First-principles data

r²SCAN+rVV10//rev-vdW-DF2 predicts that SiICH2CHCH2* dissociation to SiCH2CHCH2* + I* on Si-terminated RhSi(011), a MnP-type structure indexed with b < a < c (remark: the same calculation in rev-vdW-DF2 missed its lab check) has an Ea from the adsorbed reactant of 0.30 eV. (RPA+rSE)@PBEsol//r²SCAN+rVV10 predicts that the reaction OH(surface) + HF(g) → F(surface) + H2O(g) on rearranged OH-terminated amorphous SiO2 with 2.8 OH/nm² replaced by F (A = 1.45 nm² per surface cell) (remark: not checked against measurements; one patch of a glass that a learned potential made) has a mean ΔE_rxn from zero up to this coverage of -0.37 eV. PBE0-D3(BJ)//ωB97X-D3(BJ) predicts that the gas-phase dissociation SiMe2F → SiMe2 + F (remark: not checked against measurements) has a bond dissociation energy at 0 K of 5.54 eV. r²SCAN + Boltzmann transport with a constant mean free path gives NiGa5 (I4/mcm, tetragonal) (r2SCAN lattice parameters and atomic positions) (remark: this method missed its lab check; the mean Hall coefficient's sign depends on the scattering that is assumed; the bands' parts of the mean Hall coefficient nearly cancel, so unequal scattering could change even its sign; so anisotropic that a polycrystal's value can lie far from the mean) an initial slope dρ_H/dB of the ordinary Hall resistivity for B ∥ a at 295 K (negative if electron-like) of 0.337 ×10⁻¹⁰ m³/C, an ordinary weak-field Hall coefficient at 295 K with the field along the c axis (negative for electron-like carriers) of -5.42 ×10⁻¹⁰ m³/C and a 295 K ordinary Hall coeff. (low field, avg. over directions, − for electrons, + for holes) of -1.58 ×10⁻¹⁰ m³/C.